Within r²SCAN ΔSCF on r²SCAN+rVV10 geometries, an N atom (in a molecule with no bond to the surface; bonded to 2 H and C; accepting an H bond from O, donating 2 H bonds to O) of intact adsorbed tBuNH2 on amorphous SiO2 with 4.1 OH per nm² (coverage 0.69 per nm²) (remark: its lab check passed, but had no case like this; one small patch, and a learned potential made the glass; the surface is metastable, as it has a lower form; at best metastable, as a reacted form is lower) is found to have a core-level N 1s binding energy (from the vacuum level of the adsorbate-free surface, calibrated to one measured line) of 404.80 eV.

Within DFT (r2SCAN), a recoiling O atom in HfO2 (monoclinic baddeleyite structure, axes a < b < c, β = 99°, bonded to 4 Hf, 192-atom cell at 0 K, kicked about 3° off [100], 61° from pointing at a bonded neighbour, on a line that passes 1.1 Å from the O atom 2.8 Å ahead, one trajectory after a recoil of 42.8 eV) (remark: not checked against measurements) is found to have a potential energy over the perfect crystal's (at the trajectory's highest frame) of 30.02 eV.